Within r²SCAN ΔSCF on r²SCAN+rVV10 geometries, a surface Zn atom (bonded to O and 2 F, and to O of the adsorbate; 0.9 Å below the adsorbate-free surface's top heavy atom) beside intact adsorbed MeOH on fluorinated ZnO(101̄0) surface of wurtzite, 11.9 F per nm² (0.75 nm⁻² coverage) (remark: its lab check passed, but had no case like this; the surface is metastable, as it has a lower form; its calibration, in a metal, may not carry over) is found to have a core-level Zn 2p3/2 binding energy (from the vacuum level of the adsorbate-free surface, calibrated to one measured line) of 1027.89 eV.